DFT results

Li2TlCl3 in P-4m2 by WC -> elastic tensor component C44 10.24 GPa, Poisson's ratio (Voigt–Reuss–Hill average) 0.343, vL (polycrystal) 3.131 km s⁻¹, polycrystalline shear wave velocity 1.531 km s⁻¹, elastic-constant Debye temperature TD 179.8 K
Pd3Se in I-4 by PET-OMAD-S (machine-learned potential) -> elastic tensor component C44 9.24 GPa, Poisson's ratio (Voigt–Reuss–Hill average) 0.460, vL (polycrystal) 3.963 km s⁻¹, polycrystalline shear wave velocity 1.082 km s⁻¹, elastic-constant Debye temperature TD 147.6 K
AlCa2Rh in R3m by PET-OMAD-S (machine-learned potential) -> elastic tensor component C44 9.41 GPa, Poisson's ratio (Voigt–Reuss–Hill average) 0.331, vL (polycrystal) 3.940 km s⁻¹, polycrystalline shear wave velocity 1.980 km s⁻¹, elastic-constant Debye temperature TD 216.7 K
Y3Ir2AgIn3 in P-62m by PET-OMat-S (machine-learned potential) -> elastic tensor component C44 47.70 GPa, Poisson's ratio (Voigt–Reuss–Hill average) 0.344, vL (polycrystal) 3.773 km s⁻¹, polycrystalline shear wave velocity 1.840 km s⁻¹, elastic-constant Debye temperature TD 219.3 K